First-principles data

crystal, space group, case, theory, remark, result, observed
HfTi3C2N2, I4/mmm, -, vdW-DF, -, density of states within about 0.2 eV of the Fermi level 0.351 states/eV per atom, -
YAu2Ga3, P6/mmm, lattice parameters set to YRh2Ga3 values, HSEsol, -, computed band gap 0.00 eV, -
CeSH, P63/mmc, -, MACE-MPA-0 (machine-learned potential), without LO-TO splitting, highest zone-center phonon frequency 1117 cm⁻¹, -
InAlN2, P3m1, -, PBEsol, -, lowest optical phonon at the zone centre (negative if imaginary) 142.6 cm⁻¹; mean lattice thermal conductivity at 300 K 88.92 W/(m K); lattice thermal conductivity across the c axis at 300 K 96.13 W/(m K); mean lattice thermal conductivity at 300 K with a single isotope of each element 89.87 W/(m K), -
rutile-type iridium dioxide, -, +1% uniaxial strain parallel to [110], r2SCAN, -, lattice constant a 4.509 Å; lattice constant c 3.152 Å; density 11.62 g/cm³; mean distance to the nearest neighbour 1.965 Å; shortest distance from Ir to its first shell of neighbours 1.956 Å; longest distance from Ir to its first shell of neighbours 2.000 Å, "unstrained IrO2 (rutile, P42/mnm): a = 4.499, c = 3.155 Å; unstrained IrO2 (tetragonal, P42/mnm): density = 11.66 g/cm³"
W2RuAl3, P63/mmc, -, revTPSS, -, density of states within about 0.4 eV of the Fermi level 0.486 states/eV per atom, -
NaHS (sodium bisulfide), I4mm, -, r2SCAN, -, volume 18.6 Å³ per atom, -
LaSnO, P4/nmm, -, HISS+SOC, -, density of states within about 0.2 eV of the Fermi level 0.192 states/eV per atom, -
Ti3WAu2, P4/mmm, -, TM, doubtful: it includes the strain energy of another functional's geometry, formation energy -0.26 eV per atom, -
ordered Mg0.75Zn0.25Se, R-3m, under 10 GPa, PET-OMat-S (machine-learned potential), -, mean lattice thermal conductivity at 300 K 4.153 W/(m K); lattice thermal conductivity across the c axis at 300 K 3.994 W/(m K); lattice thermal conductivity along the c axis at 300 K 4.473 W/(m K); mean lattice thermal conductivity at 300 K with a single isotope of each element 4.241 W/(m K), -
CsKH4N2, Pm, -, PET-OMAD-S (machine-learned potential), without LO-TO splitting, highest zone-center phonon frequency 3344 cm⁻¹, -
In3Ga2AlSb6, P3m1, -, HSE12s, -, computed band gap 0.25 eV, -